Simulation summary

With DFT (PBE), we obtain for L12 Ni3Sn [Pm-3m] a majority-minus-minority spin polarisation of the current of 0.0 %.

Calculations on rhombohedral Nb3P2Te2 [R-3m] with r2SCAN+rVV10 yield a majority-minus-minority spin polarisation of the current of 0.0 %, a v_F (rms) of 4.25 10⁵ m/s, a minimum directional plasma frequency of 1.27 eV, a ρ × λ of 24.3 10⁻¹⁶ Ω m², a resistivity–mean free path product along the most favorable axis of 17.6 10⁻¹⁶ Ω m² and a ρ_0λ along the worst transport axis of 97.2 10⁻¹⁶ Ω m².